Simulation summary

- τ1-Fe3Al3Si2(10-1) slab: RPBE RPBE molecular adsorption energy of NH3 -0.83 eV
- Sr5In3(001) slab in I4/mcm: RPBE RPBE molecular adsorption energy of NH3 -0.51 eV
- Y2Mg2Si2Te(01-15) slab in R-3m: RPBE RPBE molecular adsorption energy of NH3 -0.80 eV
- HoNi4In(100) slab in F-43m: RPBE RPBE molecular adsorption energy of NH3 -0.77 eV